Computed values

DFT (r2SCAN) predicts that the Au-Li-Zn compound Au2LiZn4 (R-3m) has a ρ_ph(300 K) in the ab plane of 7.570 uOhm cm, a ρ_ph(300 K) along c of 17.81 uOhm cm, an electron-phonon coupling constant λ of 0.494 and an electron mean free path at room temperature of 11.93 nm.

HISS predicts that the cobalt gallium germanide CoGaGe (F-43m) has an elastic stiffness constant C44 of 47.19 GPa, a ν_VRH of 0.371, a longitudinal acoustic velocity (polycrystalline average) of 5.207 km s⁻¹, a v_t (polycrystal) of 2.358 km s⁻¹ and a Debye characteristic temperature from elastic data of 327.4 K.

mBEEF predicts that the Mo-Zn compound Mo3Zn (Pm-3n) has an E_f of 0.05 eV per atom.

hybrid DFT (HSE06) predicts that the Ni-Rh compound NiRh5 (P-6m2) (remark: doubtful) has a net magnetization of 1.19 Bohr magnetons per atom.

DFT (r2SCAN) predicts that Y3O (P6322) has a room-temperature resistivity of 98.2 uOhm cm.

hybrid DFT (HSE06) gives Rb3ScCl6 (R-3) a calculated bandgap of 5.80 eV.

DFT (r2SCAN) gives wurtz-stannite Cu2CdSiS4 an E_f of -0.66 eV per atom.

r2SCAN+rVV10 predicts that CaFeBiHfO6 (R3) (remark: not the ground state) has an E_f of -2.52 eV per atom.

r2SCAN+SOC predicts that ordered W0.5Mo1.5Ta (Cmm2) has an E_f of -0.04 eV per atom.

DFT (r2SCAN) gives the V-Rh-Pd compound V6RhPd (Pm-3) a room-temperature resistivity of 82.2 uOhm cm.

PET-MAD-S 1.6 (machine-learned potential) gives ordered In0.75Ga0.25P0.75Sb0.25 (Pm) a Debye characteristic temperature from elastic data of 270.9 K.

r2SCAN+SOC predicts that the Ti-Zn-Ga compound Ti2Zn3Ga (Pmm2) (remark: doubtful: it includes the strain energy of another functional's geometry) has an E_f of -0.32 eV per atom.